Pr₉Ga₄ (I4/m, tetragonal) by r2SCAN -> hyperbolic window width 0.00 eV, ⟨ε2^inter⟩ (800–2500 nm) 36